{"compound": "rhombohedral CsIF6", "space_group": "#148", "method": "LDA", "second-order elastic constant C33 [GPa]": 55.83, "second-order elastic constant C44 [GPa]": 2.82, "VRH Poisson's ratio": 0.351, "longitudinal acoustic velocity (polycrystalline average) [km/s]": 2.876, "aggregate shear-wave velocity VS [km/s]": 1.377, "θD from the mean sound velocity [K]": 181.6}